DFT results

DFT (r2SCAN) gives an O atom (bonded to 3 Ga; 3.91 Å from the defect) at interstitial H (charge +1; as a hydroxyl; nearest metals Ga at 2.4 Å, Ga at 2.4 Å, Ga at 2.6 Å, Ga at 2.7 Å and Ga at 3.4 Å) in amorphous Ga2O3 (remark: such values missed their lab check; a learned potential made the glass) a ¹⁷O quadrupole coupling C_Q (eQV_zz/h) of 5.57 MHz and a η (EFG) of 0.47.
DFT (r2SCAN) predicts that an extra Bi atom in amorphous Ru50Ti50 (relaxed from the largest voids, mean over sites) (remark: this method missed its lab check; a learned potential made the glass; other atoms move most in some hops; single hops understate the barrier to diffusion) has a minimum single-hop barrier of 0.78 eV.
DFT (r2SCAN) gives BAs:C (F-43m, [C] = 1.1×10²¹ cm⁻³, 3.12% of the As sublattice) (periodic neutral impurities, r2SCAN lattice of the undoped host, spin-orbit coupling neglected) (remark: not checked against measurements) a valence band maximum relative to the Fermi level of 0.376 eV and an EC − EF of 1.740 eV.
one-shot HSE06 on r²SCAN+rVV10 orbitals and geometries predicts that a free-standing (110)-cut membrane of rutile-structured TiO₂ (P42/mnm) comprising 6 cationic layers ((2×1) surface supercell, unpassivated, 2 Sm_Ti + 1 V_O per 38 Å², dopants in the top cation layer) (remark: not checked against measurements; includes a lasting rearrangement of the host) has a solution energy (taking up bixbyite Sm2O3 and giving off rutile TiO2) of 0.269 eV per Sm.